[r2SCAN] Ta4WS8 (space group P63/mmc, No. 194): nearest neighbours (Ta–S) = 2.44 Å, nearest neighbours (W–S) = 2.45 Å
[r2SCAN] URh6In (space group P4/mmm, No. 123): nearest neighbours (Rh–Rh) = 2.74 Å, nearest neighbours (U–Rh) = 2.77 Å, nearest neighbours (Rh–In) = 2.79 Å
[r2SCAN] Y6C2AsS3 (space group C2/m, No. 12): nearest neighbours (Y–C) = 2.52 Å, nearest neighbours (Y–S) = 2.73 Å, nearest neighbours (Y–As) = 2.76 Å
[r2SCAN] Ta6Nb (space group R-3, No. 148): nearest neighbours (Ta–Ta) = 2.85 Å, nearest neighbours (Ta–Nb) = 2.86 Å
[r2SCAN+rVV10] GdAg3Te3 (space group R-3): nearest neighbours (Ag–Te) = 2.79 Å, nearest neighbours (Gd–Te) = 3.11 Å
[r2SCAN+rVV10] C16H10N4O4PbS2 (space group P2/c, No. 13): nearest neighbours (Pb–O) = 2.36 Å
[r2SCAN+rVV10] Sb4Se3SI4 (space group Pm): nearest neighbours (Sb–S) = 2.49 Å, nearest neighbours (Sb–Se) = 2.61 Å, nearest neighbours (Sb–I) = 3.13 Å
[r2SCAN] CsCl-type TaW: nearest neighbours (Ta–W) = 2.79 Å
[r2SCAN] Sc4As2PS (space group P2/m): nearest neighbours (Sc–P) = 2.65 Å, nearest neighbours (Sc–S) = 2.68 Å, nearest neighbours (Sc–As) = 2.69 Å
[r2SCAN+U] Mn2ScO6 (space group P-31m, No. 162): nearest neighbours (Mn–O) = 1.88 Å, nearest neighbours (Sc–O) = 2.12 Å
[r2SCAN] Zr6SiAs2 (space group P-62m, No. 189): nearest neighbours (Zr–Si) = 2.66 Å, nearest neighbours (Zr–As) = 2.78 Å
[r2SCAN] HfTi2Al3 (space group Cmmm, No. 65): nearest neighbours (Ti–Ti) = 2.78 Å, nearest neighbours (Al–Al) = 2.83 Å, nearest neighbours (Ti–Al) = 2.83 Å, nearest neighbours (Hf–Al) = 2.89 Å